Simulation summary

DFT (PBEsol) run on monoclinic YSc3InN5 (Cm, monoclinic) finished: lattice constant a = 10.78 angstrom, b-axis length = 3.256 angstrom, unit-cell parameter c = 7.929 angstrom
GFN1-xTB (tight binding) run on rhombohedral ordered Ge0.75Si0.25 (R3m, rhombohedral), neutral point defect Ge_Si, 28-site supercell finished: computed max. energy gap near E_F = 0.214 eV, computed occupied-unoccupied gap = 0.214 eV
r2SCAN meta-GGA run on (100)-oriented MnP-type NiGe surface, 13.5 Å thick film finished: density of electronic states g(E) within roughly 0.2 eV on either side of the Fermi level = 0.457 states/eV per atom
DFT (PBE) run on (110)-oriented CsCl-type RuSi surface (Pm-3m, cubic), 8.3 Å thick film finished: average nearest-neighbour interatomic distance = 2.491 angstrom, height difference between the highest and lowest nuclei in the film = 6.250 angstrom, minimum atomic pair distance r_min = 2.442 angstrom